Computed values

crystal  symmetry  system  theory  remark  result
Fe$_2$Co$_3$Zn  P-3m1, No. 164  -  MACE-MPA-0 (machine-learned potential)  without LO-TO splitting  highest zone-center phonon frequency 254 cm-1
Na$_2$NiS$_2$  Ibam, No. 72  -  PBEsol  not the ground state  bulk modulus 40 GPa
ScKC₂O₆  R-3  on the lattice of KTlC2O6  HSE06+BSE  -  median energy of the optical transitions 8.939 eV
Ba$_4$As$_2$S  Fd-3m, No. 227  -  PBEsol  -  elastic constant C44 9.12 GPa; Poisson's ratio (Hill average) 0.402; longitudinal speed of sound in a polycrystal 2.994 km/s; transverse speed of sound in a polycrystal 1.211 km/s; elastic Debye temperature 117.1 K
Y3Rh2Pt  P4/mmm  -  WC  doubtful  density of states within about 0.2 eV of the Fermi level 0.430 states/eV per atom
HfRh3B  Pm-3m  -  CHGNet 0.3.0 (machine-learned potential)  -  bulk modulus 222 GPa
TaPd$_2$Cu  I4/mmm, No. 139  -  PBEsol  -  elastic constant C13 177.0 GPa; elastic constant C33 342.2 GPa; elastic constant C44 107.4 GPa; Poisson's ratio (Hill average) 0.340
InGa6P4Sb3  Cm  -  WC  -  reflectance at 589 nm 43.45 %; refractive index at 589 nm 4.430; extinction coefficient at 589 nm 1.360; refractive index at 193 nm 0.872; extinction coefficient at 193 nm 2.447
TaTiN  P4/nmm, No. 129  -  PET-OMat-S (machine-learned potential)  -  elastic constant C44 102.4 GPa; Poisson's ratio (Hill average) 0.300; longitudinal speed of sound in a polycrystal 5.582 km/s; transverse speed of sound in a polycrystal 2.985 km/s; elastic Debye temperature 423.4 K
FeMnPt$_4$Ni$_4$  P4mm, No. 99  -  r2SCAN  not the ground state  density of states within about 0.2 eV of the Fermi level 0.770 states/eV per atom; spin polarisation near the Fermi level -55.83 %; largest spin moment on one atom 4.068 μB
C$_2$N$_2$S$_2$Se  Pnma, No. 62  -  HISS  -  mean electron effective mass 0.78 m_e
CaHfPb$_2$O$_6$  F-43m, No. 216  -  HSE06  -  density 8.522 g/cm³; mean distance to the nearest neighbour 2.221 Å; lattice constant a 8.282 Å; mean distance from the Hf site to its 6 nearest neighbours 2.036 Å